First-principles data

C substituting for Si near the interface of nitrided SiO₂ with 4H-SiC(112̄0), 0.9 Å into the 4H-SiC from interface 1, at a site bonded to 1 C + 2 N + 1 O by TASK (remark: one site in one model; shallow levels aren't counted) -> lowest-energy charge state throughout the 4H-SiC gap 0.00 e